Simulation summary

DFT (LDA) gives monoclinic Hf0.5Zr0.5O2 of space group P21/c doped with Y at a 3.12% cation-site fraction and F at a 1.56% anion-site fraction (fully relaxed, single Zr16Hf15YO63F SQS) a tr(ε^S)/3 (static, relative) of 18.3, a smallest principal static relative permittivity, strain-clamped of 15.0, an intermediate principal static dielectric constant at constant strain of 19.0 and a largest principal static dielectric constant at fixed strain of 20.8.